crystal & symmetry & theory & remark & result \\
\hline
ZnRuO$_{4}$ & #13 & r2SCAN & - & density 6.01 g/cm³; ΔE vs. competing phases 45 meV/atom; energy of cohesion 4.31 eV atom⁻¹ \\
Cu$_{16}$InB$_{15}$Se$_{32}$(101) & #82 & r2SCAN & - & surface energy σ 0.42 J/m² \\
silicon pyrophosphate & #176 & r2SCAN & - & total magnetic moment per atom 0.00 μB per atom \\
GdRhTe & P63mc & r2SCAN & the magnetic order is undecided & maximum atomic magnetic moment μ$_{max}$ 7.04 Bohr magnetons; J$_{s}$ 1.22 T; absolute spin polarisation at the Fermi level 72 %; E(lowest non-FM order) − E(FM) 3 meV per magnetic atom \\